Q: What does r2SCAN+rVV10 give for molybdenum substituting for aluminum in ordered Ga0.5Al0.5Sb (P-4m2, no. 115) (an ordered alloy)?
A: The shortest Mo–Sb separation, defect charge +1 is 2.67 Å, the displacement of Mo from the lattice site in charge state +1 is 0.06 Å, the shortest Mo–Sb separation, defect charge -1 is 2.62 Å and the displacement of Mo from the lattice site in charge state -1 is 0.03 Å.